Calculated properties

Pd9SnBi2 in P4/mmm
functional: r2SCAN
C_abs/V of a small sphere in water (400–700 nm): 13 μm²/μm³
C_abs/V of a small sphere in water (700–1350 nm): 3.2 μm²/μm³

RbTlMo2O8 in #164
functional: r²SCAN shifted to the HSE06 gap
photon energy hν at the 1 per micron onset of direct absorption: 4.85 eV
calculated absorption onset energy minus bandgap: 0.14 eV
photon energy hν at the 10 per micron onset of direct absorption: 5.21 eV
direct-transition absorption coefficient α(589 nm): 0.00 per μm
theoretical maximum power conversion efficiency of a 0.5 μm thick solar cell from direct absorption: 0.0 %

C10H14N8O5 in #59
functional: r²SCAN+rVV10
⟨q_Bader⟩(C): 1.25 e
⟨q_Bader⟩(H): 0.29 e
⟨q_Bader⟩(O): -1.27 e
⟨q_Bader⟩(N): -1.29 e

CaNiCuP2 in #119
functional: r2SCAN
magnitude of CQ(Ni): 4.04 MHz
highest nuclear quadrupole resonance frequency of nickel: 2.02 MHz
principal component of the electric field gradient at the copper site: 0.31 ×10²¹ V/m²
electric field gradient asymmetry η at the copper nucleus: 0.00
magnitude of CQ(Cu): 1.67 MHz
highest nuclear quadrupole resonance frequency of copper: 0.833 MHz